First-principles data

We ran GGA-PBEsol on the (100) surface of TaVMo in P4/nmm (7.8 Å film) and found that its surface energy per unit area is 3.07 J/m². We ran r2SCAN+rVV10 on the Al4PAs2Sb (100) surface in No. 121 (14.4 Å thin film) and found that its ionization energy is 5.17 eV. When the intermetallic TiNbMoCo (010) surface in No. 44 (8.5 Å thin film) is calculated with AM05 (remark: doubtful: it includes the strain energy of another functional's geometry), the surface energy per unit area is 2.52 J/m². In the lab, undoped GaAs (F-43m) shows a band gap of 1.43 eV (bulk). We ran r²SCAN on V substituting for Ga in zinc-blende GaAs in F-43m (1 in 16) and found that its calculated largest energy gap near the Fermi level is 1.086 eV and its calculated occupied-unoccupied gap is 1.086 eV. We ran HSE on Ni_Al⁰ in intermetallic LaPtNiAl in No. 160 (calculated in a cell of 32 atoms) and found that its average DOS within approximately ±0.4 eV of the Fermi level is 0.439 states/eV per atom. When V_In⁰ in intermetallic YPd9In2 in No. 123 (calculated in a cell of 24 atoms) is calculated with r²SCAN, the average DOS within approximately ±0.4 eV of the Fermi level is 0.783 states/eV per atom. We ran r2SCAN+rVV10 on Co substituting for Al in Cu3AlTe4 in P-43m (1 in 4) and found that its average DOS within approximately ±0.4 eV of the Fermi level is 0.452 states/eV per atom. We ran r²SCAN on Ni substituting for Pd in RhPdAgIn in F-43m (1 in 8) and found that its energy of substitution is 0.98 eV.